1. Mo((CH3)3CN)2(N(CH3)2)2/purge/H2O/purge sequence for thermal ALD of Mo on Mo(110), doses: 10 Pa for 2 s then 100 Pa for 10 s, with 5 s purges: a mean-field microkinetic model on RPBE//rev-vdW-DF2 (worse than guessing on published processes) (remark: this model missed its lab check; the model has no sink for the precursor's carbon, so any that stays limits growth; saturation is unsure, as dense layers rebuild the surface; no growth of Mo; that may be false, as this functional puts deposition too far uphill) net Mo deposition per ALD cycle at 300 °C 0.00 atoms/nm²
2. MoSi2 thermal ALD with alternating Mo(PF3)6 and SiH2I2 pulses, Mo(PF3)6 first, on Si-terminated tetragonal MoSi2(112), doses: 10 Pa for 2 s then 100 Pa for 10 s, with 5 s purges: a mean-field microkinetic model on RPBE//rev-vdW-DF2 (worse than guessing on published processes) (remark: this model missed its lab check; saturation is unsure, as dense layers rebuild the surface; no growth of MoSi2; that may be false, as this functional puts deposition too far uphill) net Mo deposition per ALD cycle at 400 °C 0.00 atoms/nm², net Si deposition per ALD cycle at 400 °C 0.00 atoms/nm²
3. thermal ALD of Mo3Si on Si-terminated Mo3Si(110) from MoCl5, then SiH2Cl2, doses: 10 Pa for 2 s then 100 Pa for 10 s, with 5 s purges: a mean-field microkinetic model on optB88-vdW//rev-vdW-DF2 (worse than guessing on published processes) (remark: this model missed its lab check; some by-products' volatility is assumed; no growth of Mo3Si; that may be false, as this functional puts deposition too far uphill; the amount may depend on the film's assumed reach) net Mo deposition per ALD cycle at 100 °C 0.015 atoms/nm², net Si deposition per ALD cycle at 100 °C 0.030 atoms/nm², net Mo deposition per ALD cycle at 200 °C 0.044 atoms/nm², net Si deposition per ALD cycle at 200 °C 0.088 atoms/nm²